{"compound": "Zn7MgSe8", "space_group": "F-43m", "system": "W dopant on a Zn site, ordered compound, not a random alloy, Wyckoff site 4b, 4 × Se at d_avg = 2.47 Å", "method": "DD-RSH-CAM", "zero-phonon energy for electron capture at a centre of charge +2 [eV]": 1.70, "dFC (electron capture, initial charge state +2) [eV]": 0.40, "mean energy of the phonons coupled to electron capture by a center of charge +2 [meV]": 23, "lower limit of the Huang-Rhys parameter for electron capture at q = +2": 17.2, "classical electron capture barrier for charge state +2 [eV]": 1.07, "luminescence band maximum for radiative capture of an electron by the defect with charge +2 [eV]": 1.30}
{"compound": "a 6-atom Re cluster on Ti(0001)", "system": "lowest flat-lying form", "method": "DFT (PBEsol)", "remark": "the program warned about an electronic state; the slab's magnetism may be an artefact", "smallest Re-Re separation within the cluster [Å]": 2.50, "shortest distance to a surface Ti atom [Å]": 2.35, "cluster net spin magnetic moment from Hirshfeld analysis [Bohr magnetons]": 0.0, "cluster/support interaction energy with the isolated cluster kept at its adsorbed geometry (positive for attraction) [eV]": 25.73}